Computed values

crystal	space group	functional	G-modulus [GPa]	Young modulus [GPa]
SrLaAlGeO<sub>6</sub>	P4/nmm	r²SCAN	133	328
Cs2CoTe3O12	R-3m	r2SCAN+U	77	192
Sc<sub>2</sub>W<sub>3</sub>O<sub>12</sub>	Ia-3d	r²SCAN	25	63
Ag<sub>2</sub>Hg<sub>2</sub>SiSe<sub>3</sub>S<sub>2</sub>	P1	LDA	15	42
cubic mercury scandium fluoride (HgSc2F6)	Fd-3m, No. 227	r2SCAN+rVV10	32	80
Ni4SnGe	Pmn21	r²SCAN	33	94
Ni<sub>7</sub>In<sub>4</sub>Sn<sub>3</sub>	P6/m	r²SCAN	53	138
Hf<sub>11</sub>Mn<sub>2</sub>Os<sub>8</sub>Ir<sub>3</sub>	P-3m1	r²SCAN	115	296
Tl<sub>2</sub>OsO<sub>5</sub>	P2<sub>1</sub>/c	r²SCAN	6	16
V6Au3C4	P-31m	r²SCAN	92	239
ZrBe<sub>2</sub>	P6/mmm	r²SCAN	101	237
Ni<sub>6</sub>PtO<sub>8</sub>	Fm-3m	r2SCAN+U	86	223
Nb<sub>6</sub>Hg<sub>2</sub>Zn	I4/mmm	GGA-PBEsol	51	137
NbKrF<sub>7</sub>	P2<sub>1</sub>/c	r2SCAN+rVV10	5	14
Fe<sub>20</sub>Ge<sub>3</sub>B<sub>6</sub>	Fm-3m	r²SCAN	77	203
MgFe<sub>2</sub>Ir<sub>4</sub>Be	I4<sub>1</sub>/amd	r²SCAN	118	304
K<sub>4</sub>O(SO<sub>4</sub>)	Cmc2<sub>1</sub>	r2SCAN+rVV10	7	19
SrHf<sub>2</sub>Ta<sub>2</sub>N<sub>5</sub>	R-3m	r²SCAN	138	346
Li<sub>2</sub>MgNi<sub>3</sub>O<sub>8</sub>	P4<sub>3</sub>32	r²SCAN	74	188
InGa<sub>2</sub>Te<sub>3</sub>	C2/m	r2SCAN+rVV10	13	33
Ti3WC4	P63/mmc	r²SCAN	218	526
Ac<sub>3</sub>Pb<sub>4</sub>	Cmcm	r2SCAN+rVV10	28	71
RhPt<sub>2</sub>Cu	P4/mmm	r²SCAN	97	256
Mn<sub>6</sub>Ge	P-1	r²SCAN	44	110
Hg<sub>5</sub>Cd<sub>5</sub>Se<sub>4</sub>S<sub>6</sub>	P2	r2SCAN+rVV10	14	39
Nb<sub>2</sub>ReRuAu<sub>2</sub>	P4mm	r²SCAN	66	177
K<sub>2</sub>NaAlAs<sub>2</sub>	Ibam	r2SCAN+rVV10	17	42
Rb<sub>3</sub>Hf<sub>2</sub>I<sub>7</sub>	C2/c	r2SCAN+rVV10	9	23
Ba<sub>5</sub>Ta<sub>2</sub>O<sub>9</sub>I<sub>2</sub>	P6<sub>3</sub>/mmc	r²SCAN	21	54
Cs<sub>6</sub>Pd<sub>3</sub>C<sub>4</sub>	R-3	r²SCAN	10	27
Nb<sub>2</sub>S<sub>5</sub>	P321	r2SCAN+D4	5	14
Ta<sub>4</sub>HgTe<sub>2</sub>	I4/mmm	r²SCAN	27	69